diamond cubic silicon (Fd-3m, #227), Fe interstitial complexed with Ga at a substitutional site (Fe(i)–Ga(Si)), charge 0, spin 3/2, about C3v symmetry, nucleus: Si with 4 Si at 2.34 to 2.36 Å, 4.79 Å from the atom with the most spin, mean of 3 alike by DD-PBE0 on HSE06 geometries (remark: the isotropic part lacks core polarization) -> isotropic part of the ²⁹Si hyperfine tensor 2.69 MHz, ²⁹Si dipolar hyperfine coupling T (A∥ = a_iso + 2T) -0.41 MHz